{"compound": "Zr2Co2Au", "space_group": "P4/mbm", "method": "GGA-PBEsol", "atomic volume [A^3/atom]": 15.6}
{"compound": "Pd2CuSn4", "space_group": "C2/m", "method": "r²SCAN", "atomic volume [A^3/atom]": 20.8}
{"compound": "Zr3AlN", "space_group": "Cmcm", "method": "GGA-PBEsol", "atomic volume [A^3/atom]": 17.1}
{"compound": "BaSrSO", "space_group": "I-4m2", "method": "GGA-PBEsol", "atomic volume [A^3/atom]": 24.3}